First-principles data

aqueous [MoCl2(OH)4]²⁻, octahedral, triplet by ωB97M-V/SMD//B3LYP-D4 with no outer waters => HOMO energy level (E_HOMO) -8.099 eV, lowest unoccupied MO energy (orbital may be spatially diffuse) 0.529 eV, continuum solvation energy -828.1 kJ mol⁻¹, dipole moment about the center of mass 0.01 D
gas-phase reaction Mo(PhEt)(CO)3 → Mo(CO)3 + PhEt, PhEt: ethylbenzene by a collision-limit estimate on CCSD(T)//PBE0-D3(BJ) (remark: not checked against measurements) => log10 of an upper bound on the high-pressure rate constant in s⁻¹ at 200 °C -12.2, log10 of an upper bound on the high-pressure rate constant in s⁻¹ at 300 °C -6.6, log10 of an upper bound on the high-pressure rate constant in s⁻¹ at 400 °C -2.7